Calculated properties

| formula | symmetry | case | theory | remark | result |
|---|---|---|---|---|---|
| gas-phase ligand-exchange reaction SiH(CH3)3 + Al(CH3)3 → Si(CH3)4 + AlH(CH3)2 | - | - | r2SCAN-D4//ωB97X-D3(BJ) | not checked against measurements | H(TS) − H(separated reactants) at 298 K on the singlet (S = 0) surface 78.9 kJ/mol |
| cleavage of the W–O bond by HF in water for the WO2(OH)-OWO2OH cluster model of WO3 | - | with 3 extra explicit water molecules and 1 M etchant, route where the new group first attaches to the metal | DLPNO-CCSD(T)/CBS//B3LYP-D4 plus ωB97M-V/SMD solvation | this method missed its lab check; includes the metal's uptake of water; the metal may hold too few waters; forms with a further bridge, which can be much lower, were left out | ΔGRC relative to isolated reactants (T = 25 °C) 0.8 kJ/mol; G(intermediate) − G(separated reactants) at 25 °C (bond intact, new non-aqua ligand on the metal) -46.1 kJ/mol; Gibbs energy at 25 °C of the second transition state, where the tungsten–oxygen bond breaks, referenced to infinitely separated reactants 13.1 kJ/mol; Gibbs energy ΔG of the post-reactive complex relative to the reactants at infinite separation (25 °C) 7.7 kJ/mol |
| AlH(CH3)Br(ads) → Al(CH3)Br(ads) + H(ads) on Al-terminated γ-TiAl(110) | - | - | harmonic transition-state theory on r2SCAN+rVV10//rev-vdW-DF2 | the same calculation in rev-vdW-DF2 missed its lab check on barriers; the slab's lower magnetic state isn't used | log10 of the rate constant of the forward reaction in s⁻¹ at 200 °C 13.0; log10 of the rate constant of the forward reaction in s⁻¹ at 300 °C 13.1; log10 of the rate constant of the forward reaction in s⁻¹ at 400 °C 13.1; log10 of the reverse rate coefficient in s⁻¹ per surface site at 300 °C, for unit coverages of the reacting species 8.2; base-10 logarithm of the reactive sticking coefficient at 300 °C 0.0 |
| gaseous titanium tetrabromide (TiBr4) | - | Ti atom (bonded to 4 Br), isolated gas-phase molecule | RPBE ΔSCF on r2SCAN+rVV10 geometries | its calibration, in a metal, may not carry over; less sure for a transition metal in a compound | Ti 2p3/2 BE (vs. E_vac, one-point calibration to experiment) 463.74 eV |
| monoclinic HfO2 | No. 14 | Os atom occupying a Hf lattice site, N↑ − N↓ equivalent to 1 μB at q = -3 and 0 μB at q = -4, higher-lying local minimum at q = -3 | HISS | one charge is never the lowest (negative U); such values missed their lab check | reorganisation energy λ for q = -3, starting at the q = -4 equilibrium geometry 1.02 eV; Huang–Rhys factor S for relaxation in charge state -3 from the geometry of charge state -4 26; energy of the effective phonon mode at charge -3, 1D configuration coordinate for the -3/-4 transition 32 meV; reorganisation energy λ for q = -4, starting at the q = -3 equilibrium geometry 1.02 eV; Huang–Rhys factor S for relaxation in charge state -4 from the geometry of charge state -3 25; energy of the effective phonon mode at charge -4, 1D configuration coordinate for the -3/-4 transition 34 meV |
| sodium interstitial in amorphous Ta2O5 | - | Fermi level in the centre of the gap | HSE06 on r2SCAN geometries | not checked against measurements; a learned potential made the glass | thermodynamically stable charge state 1 e |
| non-crystalline SiO2 carrying 4.1 Si-CH3 terminations per nm² of surface | - | C atom (in C5H10O2; bonded to 3 H and C; one of 3 alike) of reacted tBuCOOH (turned into C6H13O2 (with CH3 from the slab, on Si)), adsorption density 0.69 nm⁻² | PBEsol ΔSCF on r2SCAN+rVV10 geometries | not checked against measurements; one small patch, and a learned potential made the glass; other products may be lower | core-level C 1s binding-energy shift (relative to C bonded to 3 H and C in gaseous tBuCOOH) -1.26 eV |
| a-InGaZnO (In:Ga:Zn = 1:3:2) | - | 12 In atoms, quenched sample no. 5, free of defects | r2SCAN with semicore states | such values missed their lab check, which had only other elements; a learned potential made the glass | mean absolute C_Q(¹¹⁵In) (all sites) 210 MHz; magnitude of the ¹¹⁵In quadrupole coupling constant C_Q averaged over the 7 atoms with 5 O nearest neighbors 230 MHz; magnitude of the ¹¹⁵In quadrupole coupling constant C_Q averaged over the 5 atoms with 6 O nearest neighbors 181 MHz |
| unimolecular gas-phase decomposition of Mo(SiH3)F5 to MoF5 + SiH3 | - | - | r2SCAN-D4//ωB97X-D3(BJ) | not checked against measurements | bond cleavage energy at 0 K 1.04 eV |
| addition CrO2Cl2(g) + NH3(g) → CrO(NH2)(OH)Cl2(g) | - | - | PW6B95-D3(BJ)//ωB97X-D3(BJ) | not checked against measurements; a species has a lower, rearranged form | 298 K reaction enthalpy 80.8 kJ/mol |
| atomic hydrogen adsorbed on molybdenum (110) with C6H6 preadsorbed at 1.1 per nm² | - | cell cross-section 1.75 nm^2 | RPBE//rev-vdW-DF2 | the same calculation in rev-vdW-DF2 missed its lab check on clean surfaces; the clean surface's cell may differ in width | weakening of adsorption relative to the clean surface (positive if weaker) -0.01 eV |
| non-crystalline InGaZnO4 | - | In atom (neighbours O at 2.10, 2.12, 2.12, 2.17 and 2.18 Å; nearest metal Ga at 3.26 Å; 2.5 Å from the defect) at interstitial H (charge +1; as a hydroxyl; nearest metals Ga at 2.4 Å, Ga at 2.5 Å, In at 2.5 Å, In at 2.6 Å and Zn at 3.3 Å) | HSE06 on r2SCAN geometries | such values missed their lab check, which had only other elements; a learned potential made the glass | ¹¹⁵In NMR quadrupolar coupling parameter C_Q 279 MHz; ηQ 0.07 |